Calculated properties

Task: estimate the DD-RSH-CAM result for Sc2O3 (scandium sesquioxide) in C2/m, No. 12 (fixed Ga2O3 cell) (remark: doubtful: a control may not isolate what it is meant to, or may not be quite as described).
Answer: calculated Eg^dir 6.241 eV
Measurements on unstrained Sc2O3 (Ia-3) find a band gap of 5.9 eV (single crystal).

Task: estimate the rev-vdW-DF2 result for Mo2WAl9 in Fmmm, No. 69.
Answer: mean atomic volume 15.1 A^3/atom